Compound & Theory & Density [g cm⁻³] & avg. NN distance rNN [Å] & a [Å] & Average W-site bond length (12 nearest neighbors) [Å] \\
\hline
L12 WCo3 & PBE & 12.90 & 2.541 & 3.594 & 2.541 \\